1. Hf2N3Zr2 [#12]: DFT (r2SCAN) elastic constant (C46) -4.7 GPa
2. CoIrNi2 [#10]: DFT (r2SCAN) mean Bader charge (Co) 0.34 e, mean Bader charge (Ni) 0.11 e, mean Bader charge (Ir) -0.56 e
3. Ti2Zn3Ga3 [Pmmm]: DFT (r2SCAN) shear modulus 80.2 GPa, Young's modulus 196 GPa, Poisson ratio 0.22, density 7.06 g/cm³, hydrostatic bulk modulus 118 GPa, universal anisotropy index 0.01
4. Hg2IrK2O6 [#12]: DFT (r2SCAN) formation energy -0.93 eV per atom
5. tetragonal thallium monoselenide [#140]: r2SCAN+rVV10 shifted to the HSE06 gap refractive index at 589 nm (across c) 3.79, refractive index at 589 nm (along c) 4.28
6. MgZn12 [#139]: DFT (r2SCAN) (remark: metallic, and in good metals electrons carry most of the heat) bulk over shear modulus 3.46, longitudinal sound speed 4.11 km/s, transverse sound speed 1.88 km/s, mean sound speed 2.12 km/s, Debye temperature 255 K, minimum lattice thermal conductivity 0.72 W/(m K)
7. Li3Mg2OsO6 [C2/m]: DFT (r2SCAN) largest spin moment within a sphere 1.41 μB
8. CsSb2 [#12]: r2SCAN+rVV10 mean Bader basin volume (Cs) 41.4 Å³, mean Bader basin volume (Sb) 43.8 Å³